DFT results

Crystal, Space group, System, Functional, Result
C5 Ti4 W1, R3m, -, PBEsol, formation energy -0.19 eV atom⁻¹
S8 Ti1 V1 Zr2, P-3m1, external pressure of 4 GPa, HSE06+D3(BJ), largest local spin magnetic moment μ_spin 1.234 μ_B